GGA-PBEsol gives ZnBeMg2Se4 in I-42m a hole eff. mass (directional harmonic avg.) of 0.415 m_e, a Voigt–Reuss–Hill shear modulus of 22.89 GPa, a Young's modulus (Voigt–Reuss–Hill average) of 60.70 GPa, an elastic stiffness coefficient c11 of 74.91 GPa and an elastic stiffness coefficient c12 of 48.74 GPa.
PBEsol+SOC gives Ca2SrS3 in P-3m1 a hole eff. mass (directional harmonic avg.) of 0.513 m_e.
HSE predicts that Ga5AlCo4Rh2 in I4/mmm (remark: doubtful) has a V/N of 12.7 Å³ per atom.
GGA-PBEsol predicts that La4As3Sb in Cmmm has a Debye temperature from elastic constants of 264.3 K.
r²SCAN gives Ge3Se4O2 in P1 a lowest zone-centre optic mode frequency (negative when imaginary) of 45.92 cm^-1, a mean clamped-ion dielectric constant of 6.382 and a polarization-averaged long-wavelength refractive index of 2.526.
PBEsol+U gives antiperovskite AlGd3C ((001) biaxial strain, ε = -3.6%) a net magnetization of 4.27 μB/atom.
HSE predicts that Sn3IrLa in I4mm has a bulk modulus of 89 GPa.
GGA-PBEsol gives CsCl-type ReTi an e-ph coupling constant of 0.305 and an electron mean free path λ (300 K) of 12.32 nm.